DFT results

bare, unpassivated (110) NiAl, surface Ni atom (bonded to H, 6 Al and 4 Ni, and to Ge of the adsorbate; level with the adsorbate-free surface's top heavy atom; one of 2 alike) beside reacted GeH4 (split into GeH3 (on Ni) and H (on Ni)), surface coverage 1.08 nm⁻²
functional: PBEsol ΔSCF on r2SCAN+rVV10 geometries
remark: its lab check passed, but had no case like this; other products may be lower
binding energy of the Ni 2p3/2 photoemission line (zero at the Fermi level, calibrated using one measured line): 853.00 eV
Ni 2p3/2 binding energy shift relative to the substrate peak: 0.13 eV

pristine (010) facet of Pnma NiSi (smallest lattice constant b), surface Ni atom (bonded to H and 4 Si, and to B of the adsorbate; 0.3 Å above the adsorbate-free surface's top heavy atom; one of 2 alike) beside intact adsorbed B2H6, surface coverage 0.89 nm⁻²
functional: PBEsol ΔSCF on r2SCAN+rVV10 geometries
remark: its lab check passed, but had no case like this; the thin slab distorts; the surface is metastable, as it has a lower form; its calibration, in a metal, may not carry over; at best metastable, as a reacted form is lower; a bond of the surface opens
binding energy of the Ni 2p3/2 photoemission line (zero at the Fermi level, calibrated using one measured line): 852.97 eV